| crystal | system | method | remark | s-orbital spin population in the atom's PAW sphere [electrons] | p-projected spin density integrated over the atomic PAW sphere [electrons] | net spin of d character in the atom's projector augmented-wave sphere [electrons] |
|---|---|---|---|---|---|---|
| low-density amorphous structure of InGaZnO4 at 5.53 grams per cubic centimetre | In atom (neighbours O at 2.10, 2.11, 2.12, 2.14 and 2.35 Å; nearest metal Zn at 2.99 Å; 4.77 Å from the defect) at an O vacancy (charge +1; the missing O was bonded to 2 In and 1 Ga; nearest metals Ga at 1.8 Å, In at 2.4 Å, In at 3.0 Å, Zn at 3.1 Å and In at 3.4 Å) | r²SCAN | a learned potential made the glass; it may ionize in a larger cell; this form is never the stable one in HSE06 | 0.005 | 0.002 | 0.000 |